Simulation summary

interstitial O near the interface of SiO2 on Si3N4, 5.5 Å into the amorphous SiO2 from interface 1, bonded to 2 Si at charge 0, bonded to 2 Si at charge -2 by r²SCAN (remark: one site in one model; a metastable level in HSE06; the defect moves or rebonds away from this site; the same calculation in HSE06 missed its lab check) → transition level above valence band of amorphous Si3N4 (0/-1) 0.91 eV